Formula & Space group & System & Method & Remark & E$_{form}$ [eV] \\
\hline
Al$_5$NiSc$_3$ & P31m, no. 157 & neutral Va$_{\mathrm{Al}}$ defect (9-fold site), 27-atom supercell, elemental reference states & AM05 & doubtful: it includes the strain energy of another functional's geometry & 1.75 \\
CuTi2Bi3 & P-4m2 & neutral Cu-on-Bi antisite (8-fold site), 24-atom cell, from the pure elements & DFT-LDA & doubtful: it includes the strain energy of another functional's geometry & 1.96 \\
Ga7AsSb6 & Imm2 & neutral As-on-Sb antisite (site 2 of 3), 28-atom cell, from the pure elements & HSE & doubtful: it includes the strain energy of another functional's geometry & -0.29 \\
GeHfNa$_2$Se$_4$ & P2/m, no. 10 & neutral Hf$_{\mathrm{Na}}$ defect (site 1 of 2), 32-atom supercell, elemental reference states & PET-OMAD-S (machine-learned potential) & - & 1.09 \\
GaNi$_{14}$Ta & P4/mmm, no. 123 & neutral Va$_{\mathrm{Ni}}$ defect (site 3 of 5), 32-atom supercell, elemental reference states & r²SCAN & - & 1.85 \\
CoGaZr$_4$ & P4/mcc, no. 124 & neutral Ga$_{\mathrm{Co}}$ defect, 24-atom supercell, elemental reference states & BEEF-vdW & doubtful: it includes the strain energy of another functional's geometry & -0.39 \\
Mg$_2$S$_3$Se$_3$Zn$_4$ & Pm, no. 6 & neutral Zn$_{\mathrm{i}}$ defect, 24-atom supercell, elemental reference states & GGA-PBEsol & - & 2.69 \\
Bi$_2$GeLa$_6$Te$_3$ & C2/m, no. 12 & neutral La$_{\mathrm{i}}$ defect, 36-atom supercell, elemental reference states & HSE & doubtful: it includes the strain energy of another functional's geometry & 3.18 \\
IrNb$_6$W & Amm2, no. 38 & neutral Va$_{\mathrm{Nb}}$ defect (site 2 of 4), 32-atom supercell, elemental reference states & r²SCAN & - & 2.44 \\
Rb2GeAs2 & Ibam & neutral Rb vacancy, 30-atom cell, from the pure elements & HSE & doubtful: it includes the strain energy of another functional's geometry & 2.06 \\
Ac2MnO2Se2 & P-1 & neutral O interstitial, 28-atom cell, from the pure elements & r²SCAN & - & -1.05 \\
Sc2NiAg & P4/mmm & neutral Ag-on-Sc antisite, 32-atom cell, from the pure elements & HSE & doubtful: it includes the strain energy of another functional's geometry & 0.50 \\
CaPd2GeSi & P4/nmm & neutral Si vacancy, 40-atom cell, from the pure elements & GGA-PBEsol & - & 2.14 \\
Hf5S3Se5Te2 & P3m1 & neutral Se interstitial, 45-atom cell, from the pure elements & PET-MAD-S 1.6 (machine-learned potential) & doubtful: it includes the strain energy of another functional's geometry & 1.91 \\
ordered Hf$_{0.5}$Zr$_{0.5}$SSe & P2$_1$/m, no. 11 & neutral Se$_{\mathrm{Hf}}$ defect, 24-atom supercell, elemental reference states & rVV10 & - & 5.08 \\
In$_3$MoZr$_4$ & P4/mmm, no. 123 & neutral Zr$_{\mathrm{Mo}}$ defect, 32-atom supercell, elemental reference states & r2SCAN+SOC & - & 0.70 \\
CHf$_3$N$_4$Zr$_2$ & C2/m, no. 12 & neutral Va$_{\mathrm{Hf}}$ defect (site 1 of 2), 30-atom supercell, elemental reference states & r²SCAN & doubtful: it includes the strain energy of another functional's geometry & 2.45 \\
O$_5$SrTi$_2$ & C2, no. 5 & neutral Va$_{\mathrm{Ti}}$ defect (site 1 of 3), 48-atom supercell, elemental reference states & GGA-PBEsol & - & 11.93 \\
Mg$_3$MoN$_4$ & C2/m, no. 12 & neutral Va$_{\mathrm{N}}$ defect (site 2 of 3), 48-atom supercell, elemental reference states & GGA-PBEsol & - & 3.08 \\
ScPd2Pb & Fm-3m & neutral Sc vacancy, 32-atom cell, from the pure elements & PET-MAD-S 1.6 (machine-learned potential) & - & 2.76 \\
MoCu3Te4 & P-43m & neutral Cu interstitial, 32-atom cell, from the pure elements & r2SCAN+SOC & doubtful: it includes the strain energy of another functional's geometry & 0.80 \\
AsCaOSc & Pmma, no. 51 & neutral As$_{\mathrm{Ca}}$ defect, 32-atom supercell, elemental reference states & HSE & doubtful: it includes the strain energy of another functional's geometry & 5.47 \\
Ga$_2$SiV$_5$ & Fmmm, no. 69 & neutral Va$_{\mathrm{Si}}$ defect, 32-atom supercell, elemental reference states & r2SCAN+SOC & doubtful: it includes the strain energy of another functional's geometry & 4.66 \\
CaCu$_6$Sb$_4$ & P3, no. 143 & neutral Ca$_{\mathrm{Sb}}$ defect (9-fold site), 33-atom supercell, elemental reference states & GGA-PBEsol & - & -1.23 \\
Au$_2$CaMg$_2$ & P4/mmm, no. 123 & neutral Va$_{\mathrm{Ca}}$ defect, 30-atom supercell, elemental reference states & r²SCAN & - & 3.05 \\
ordered GaP$_{0.25}$As$_{0.75}$ & P$\bar{4}$m2, no. 115 & neutral Ga$_{\mathrm{As}}$ defect (site 2 of 2), 32-atom supercell, elemental reference states & HSE & doubtful: it includes the strain energy of another functional's geometry & 2.53 \\
Ru5Pt3 & Cmm2 & neutral Ru vacancy (next to 5 Pt and 7 Ru), 32-atom cell, Ru-rich & GGA-PBEsol & - & 1.33 \\
STeW & Cm, no. 8 & neutral Te$_{\mathrm{S}}$ defect (site 4 of 4), 24-atom supercell, elemental reference states & rVV10 & - & 1.25 \\
AlPt$_9$Sn$_2$ & P4/mmm, no. 123 & neutral Va$_{\mathrm{Sn}}$ defect, 24-atom supercell, elemental reference states & PET-MAD-S 1.6 (machine-learned potential) & - & 2.46 \\
GdOSn & P4/nmm, no. 129 & neutral Va$_{\mathrm{O}}$ defect, 24-atom supercell, elemental reference states & HSE & doubtful: it includes the strain energy of another functional's geometry & 5.59 \\
Cr$_3$GaSe$_8$Zn$_2$ & R$\bar{3}$m, no. 166 & neutral Ga$_{\mathrm{i}}$ defect, 28-atom supercell, elemental reference states & vdW-DF2 & not the ground state; doubtful: it includes the strain energy of another functional's geometry & 2.59 \\
BaCuMg & P4/nmm, no. 129 & neutral Va$_{\mathrm{Cu}}$ defect, 24-atom supercell, elemental reference states & r²SCAN & - & 0.26 \\